Pt in place of one Pd atom 3.9 Å below the Pd(100) surface; rev-vdW-DF2; height of the platinum atom over the uppermost atoms of the pristine surface: -3.87 Å; Pt off-centering distance: 0.01 Å; closest platinum–palladium contact distance: 2.76 Å; Bader charge on Pt: -0.15 e; largest shift in a host atom's position: 0.02 Å